DFT results

| compound | case | theory | remark | O K-edge absorption onset at a cross section of 0.25 Mb [eV] | center of gravity of the O K-edge absorption from 528 to 548 eV [eV] | O K-edge XAS peak position (1st of 3 peaks) [eV] | O K-edge absorption peak energy (2nd of 3 peaks) [eV] | position of the 3rd of 3 oxygen K-edge X-ray absorption peaks [eV] |
|---|---|---|---|---|---|---|---|---|
| amorphous InGaZnO4 quenched at 3 K/ps | O atom (neighbours Ga at 1.86 Å (which has 5 O), In at 2.10 Å (5 O), In at 2.10 Å (5 O); 2.57 Å from the defect) at an O vacancy (charge 0; the missing O was bonded to 3 In and 1 Zn; nearest metals In at 1.4 Å, In at 2.0 Å, In at 2.7 Å, Zn at 2.7 Å and Ga at 3.1 Å), broadening width 1 eV, energies corrected to reproduce the experimental peak in ZnO | r2SCAN with a full core hole | such values missed their lab check; a learned potential made the glass; it may ionize in a larger cell | 531.39 | 538.54 | 533.4 | 536.6 | 538.9 |